{"compound": "La4Rh3Au", "space_group": "Pmm2", "system": "197Au Mössbauer spectrum", "method": "r2SCAN", "Au quadrupole splitting [mm/s]": 2.34, "principal EFG component Vzz at the Au site [×10²¹ V/m²]": 21.8, "η of the EFG at Au": 0.23}
{"compound": "tetragonal AlIn2Au4Sr2", "space_group": "I4/mmm", "system": "197Au Mössbauer parameters", "method": "r2SCAN", "Au quadrupole splitting [mm/s]": -2.26, "principal EFG component Vzz at the Au site [×10²¹ V/m²]": -20.9, "η of the EFG at Au": 0.33}
{"compound": "Zr3IrAu2Al3", "space_group": "P-62m", "system": "197Au Mössbauer spectrum", "method": "r2SCAN", "Au quadrupole splitting [mm/s]": -0.93, "principal EFG component Vzz at the Au site [×10²¹ V/m²]": -8.73, "η of the EFG at Au": 0.00}
{"compound": "BaIrO3", "space_group": "P63/mmc", "system": "193Ir Mössbauer spectrum", "method": "r2SCAN", "Ir quadrupole splitting [mm/s]": 3.98, "principal EFG component Vzz at the Ir site [×10²¹ V/m²]": 25.8, "η of the EFG at Ir": 0.00}
{"compound": "tetragonal AuPd3Ti2", "space_group": "P4mm", "system": "197Au Mössbauer parameters", "method": "r2SCAN", "Au quadrupole splitting [mm/s]": -2.01, "principal EFG component Vzz at the Au site [×10²¹ V/m²]": -18.9, "η of the EFG at Au": 0.00}
{"compound": "orthorhombic Ga3IrNb12", "space_group": "Pmmm", "system": "193Ir Mössbauer parameters", "method": "r2SCAN", "Ir quadrupole splitting [mm/s]": 0.16, "principal EFG component Vzz at the Ir site [×10²¹ V/m²]": 0.93, "η of the EFG at Ir": 0.83}
{"compound": "MgCuAu2", "space_group": "P4/mmm", "system": "197Au Mössbauer spectrum", "method": "r2SCAN", "Au quadrupole splitting [mm/s]": -1.13, "principal EFG component Vzz at the Au site [×10²¹ V/m²]": -10.3, "η of the EFG at Au": 0.46}
{"compound": "orthorhombic Ir2MgGe", "space_group": "Cmcm", "system": "193Ir Mössbauer parameters", "method": "r2SCAN", "Ir quadrupole splitting [mm/s]": -0.76, "principal EFG component Vzz at the Ir site [×10²¹ V/m²]": -4.64, "η of the EFG at Ir": 0.58}
{"compound": "tetragonal AuYOTe", "space_group": "P4/nmm", "system": "197Au Mössbauer parameters", "method": "r2SCAN", "Au quadrupole splitting [mm/s]": 0.41, "principal EFG component Vzz at the Au site [×10²¹ V/m²]": 3.90, "η of the EFG at Au": 0.00}
{"compound": "AuGaTe4", "space_group": "C2/m", "system": "197Au Mössbauer spectrum", "method": "r2SCAN+rVV10", "Au quadrupole splitting [mm/s]": -2.06, "principal EFG component Vzz at the Au site [×10²¹ V/m²]": -19.3, "η of the EFG at Au": 0.19}
{"compound": "hexagonal AuCu6Ge2", "space_group": "P-62m", "system": "197Au Mössbauer parameters", "method": "r2SCAN", "Au quadrupole splitting [mm/s]": -0.01}
{"compound": "monoclinic GaAuLa2", "space_group": "P2_1/m", "system": "197Au Mössbauer parameters", "method": "r2SCAN", "Au quadrupole splitting [mm/s]": 3.58, "principal EFG component Vzz at the Au site [×10²¹ V/m²]": 33.8, "η of the EFG at Au": 0.02}
{"compound": "tetragonal AuMg3Ca4", "space_group": "P4/mmm", "system": "197Au Mössbauer parameters", "method": "r2SCAN", "Au quadrupole splitting [mm/s]": -0.51, "principal EFG component Vzz at the Au site [×10²¹ V/m²]": -4.79, "η of the EFG at Au": 0.00}
{"compound": "orthorhombic BiAuAg4", "space_group": "Pmma", "system": "197Au Mössbauer parameters", "method": "r2SCAN", "Au quadrupole splitting [mm/s]": 0.65, "principal EFG component Vzz at the Au site [×10²¹ V/m²]": 6.17, "η of the EFG at Au": 0.01}
{"compound": "monoclinic Ga2ZnAu", "space_group": "P2_1/m", "system": "197Au Mössbauer parameters", "method": "r2SCAN", "Au quadrupole splitting [mm/s]": 0.73, "principal EFG component Vzz at the Au site [×10²¹ V/m²]": 6.68, "η of the EFG at Au": 0.41}
{"compound": "triclinic C10H17AuCuN6O", "space_group": "P-1", "system": "197Au Mössbauer parameters", "method": "r2SCAN+rVV10", "Au quadrupole splitting [mm/s]": 6.93, "principal EFG component Vzz at the Au site [×10²¹ V/m²]": 65.3, "η of the EFG at Au": 0.02}